Compound; Symmetry; Case; Method; r_min(As–S), charge state q = 0 [Å]; Displacement of As from the lattice site in charge state 0 [Å]; r_min(As–S), charge state q = -1 [Å]; Displacement of As from the lattice site in charge state -1 [Å]; r_min(As–S), charge state q = -2 [Å]; Displacement of As from the lattice site in charge state -2 [Å]
zinc-blende ZnS; F-43m; arsenic at the zinc position (As(Zn)); DD-RSH-CAM; 2.39; 0.79; 2.41; 0.88; 2.46; 1.33